Calculated properties

With MN15-L, we obtain for CsIrF6 (space group R-3m) (uniaxially strained by -0.75% along [0001]) a net magnetic moment of 0.25 μB/atom.
With DFT-PBEsol, we obtain for Co4PtPd4 (space group I4/mmm) (on the lattice of Co4PtNi4) a net magnetic moment of 0.88 μB/atom.
With DFT-HSE06, we obtain for Rh2CoAs (space group I4/mmm) (at the lattice parameters of Rh2CoSb) a net magnetic moment of 0.69 μB/atom.
With mBEEF, we obtain for CrSb3Se6S2 (space group C2/m) a net magnetic moment of 0.18 μB/atom.
Calculations on TiHf2VO8 (space group C222) (at the lattice parameters of TiHf2NbO8) with DFT-HSE06 yield a net magnetic moment of 0.08 μB/atom.
With OFR2, we obtain for NaCl-type neptunium monotelluride a net magnetic moment of 2.22 μB/atom.
Calculations on Cr4IrRhSi2 (space group P-4m2) with DFT-r2SCAN (remark: doubtful) yield a net magnetic moment of 0.25 μB/atom.
Calculations on Mn2FeAs (space group F-43m) (+1% biaxial strain parallel to (110)) with DFT-PBEsol yield a net magnetic moment of 0.75 μB/atom.